{"formula": "ScHfIrGa", "sg": "P4mm", "xc": "r2SCAN meta-GGA", "theoretical electronic band gap [eV]": 0.00}